We ran PBE0 on TeO₂ (tellurium dioxide) in #43 and found that its theoretical energy band gap is 5.13 eV. As measured, TeO2 (amorphous) has an optical gap of 3.79 eV (UV optical absorption).

When Cu₃VS₂Te₂ in #35 is calculated with DFT-PBEsol, the compression modulus is 43 GPa.

We ran DFT-PBEsol on NbW₃ in #71 and found that its volume is 16.1 Å^3/atom.

When Ga₂Al₂As₃Sb in #5 (-3% (001) biaxial strain, out-of-plane dimension fixed) is calculated with PET-OMAD-S+D3(BJ) (machine-learned potential) (remark: without LO-TO splitting), the highest phonon wavenumber at q = 0 (without LO–TO splitting) is 393 cm⁻¹.

When Nb₂Al in #139 is calculated with DFT-PBEsol, the volume is 17.0 Å^3/atom.

We ran DFT (r2SCAN) on Ge₅SiN₈ in #216 ((111)-plane biaxial strain: +0.75%) and found that its theoretical minimum direct energy gap is 2.395 eV.

When beta-LiRhO₂ is calculated with DFT (LDA) (remark: doubtful: it includes the strain energy of another functional's geometry), the ΔEf is -1.43 eV per atom.

We ran DFT-PBEsol on CaC₂N₂Se₂ in #15 and found that its volume is 18.2 Å^3/atom.